Calculated properties

Calculations on Hf substituting for Cu (HfCu) in L12 Cu3Au (Pm-3m, No. 221) (1 of 24 replaced) with DFT (PBEsol) yield a density of states within about 0.4 eV of the Fermi level of 0.325 states/eV per atom. With SOGGA, we obtain for In5Ga2Te5Se2 (P1) a density of states within about 0.4 eV of the Fermi level of 0.412 states/eV per atom. Calculations on La4Cu2O (I4/mmm) with BEEF-vdW yield a density of states within about 0.4 eV of the Fermi level of 0.901 states/eV per atom. Calculations on neutral H in an interstitial position (H_i) in Al2Ga2SrBa (P4mm, No. 99) (24-atom simulation cell) with r2SCAN+SOC yield a density of states within about 0.4 eV of the Fermi level of 0.281 states/eV per atom. With rev-vdW-DF2, we obtain for PbHgSr (Cmc2_1, No. 36) a density of states within about 0.4 eV of the Fermi level of 0.279 states/eV per atom. Calculations on Lu substituting for Pd (LuPd) in Pd2Ti (I4/mmm, No. 139) (1 of 18 replaced) with HSE06 hybrid DFT yield a density of states within about 0.4 eV of the Fermi level of 0.358 states/eV per atom. Calculations on Pd8As2P (P-1, No. 2) with r2SCAN meta-GGA yield a density of states within about 0.4 eV of the Fermi level of 0.331 states/eV per atom. Calculations on Pt4LaCa (F-43m, No. 216) with r2SCAN meta-GGA yield a density of states within about 0.4 eV of the Fermi level of 0.565 states/eV per atom.